HSE06 gives CaCs2Cl4 (I4/mmm) a HSE06-calculated scattering efficiency S of the strongest Raman band above 50 cm⁻¹ of 12.9 10⁻⁹ per cm and steradian, a HSE06 differential Raman cross section per unit volume summed over all non-LO lines above 50 cm⁻¹ of 23.8 10⁻⁹ per cm and steradian, a fraction of the total integrated Raman intensity in the strongest peak (HSE06) of 54 % and a maximum phonon frequency ω_max at Γ (HSE06, no NAC) of 262 cm^-1. HSE06 predicts that Zr3GeO8 (I-42m) has a HSE06-calculated scattering efficiency S of the strongest Raman band above 50 cm⁻¹ of 102.1 10⁻⁹ per cm and steradian, a HSE06 differential Raman cross section per unit volume summed over all non-LO lines above 50 cm⁻¹ of 460.1 10⁻⁹ per cm and steradian, a fraction of the total integrated Raman intensity in the strongest peak (HSE06) of 22 % and a maximum phonon frequency ω_max at Γ (HSE06, no NAC) of 777 cm^-1. HSE06 predicts that ZnMg2SeS2 (Cmc21) has a HSE06-calculated scattering efficiency S of the strongest Raman band above 50 cm⁻¹ of 13.8 10⁻⁹ per cm and steradian, a HSE06 differential Raman cross section per unit volume summed over all non-LO lines above 50 cm⁻¹ of 77.5 10⁻⁹ per cm and steradian, a fraction of the total integrated Raman intensity in the strongest peak (HSE06) of 18 % and a maximum phonon frequency ω_max at Γ (HSE06, no NAC) of 342 cm^-1. HSE06 gives thortveitite (scandium pyrosilicate) (C2/m) a HSE06-calculated scattering efficiency S of the strongest Raman band above 50 cm⁻¹ of 22.7 10⁻⁹ per cm and steradian, a HSE06 differential Raman cross section per unit volume summed over all non-LO lines above 50 cm⁻¹ of 132.8 10⁻⁹ per cm and steradian, a fraction of the total integrated Raman intensity in the strongest peak (HSE06) of 17 % and a maximum phonon frequency ω_max at Γ (HSE06, no NAC) of 1162 cm^-1.